Computed values

We ran r2SCAN on ScCo6As4 (P-6m2) and found that its electrons per atom (filled shells, As 4p) is 3.8 and its band centre from the Fermi level (filled shells, As 4p) is -5.07 eV.
We ran r2SCAN+rVV10 on C₆H₅Cl₃KNO₅Ru (P-1) and found that its electrons per atom (filled shells, Cl 3p) is 5.5 and its band centre from the valence band top (filled shells, Cl 3p) is -2.35 eV.
When LiTlSn2I6 (R3) is calculated with r2SCAN+rVV10, the electrons per atom (filled shells, I 5p) is 5.3 and the band centre from the valence band top (filled shells, I 5p) is -2.43 eV.
When La₂RhCu₃Ge₄ (lanthanum rhodium copper germanide) (P-4m2) is calculated with r2SCAN, the electrons per atom (filled shells, La 5d) is 2.2, the band centre from the Fermi level (filled shells, La 5d) is -2.70 eV, the electrons per atom (filled shells, La 4f) is 0.2, the band centre from the Fermi level (filled shells, La 4f) is -1.95 eV, the electrons per atom (filled shells, Rh 4d) is 8.4 and the band centre from the Fermi level (filled shells, Rh 4d) is -2.55 eV.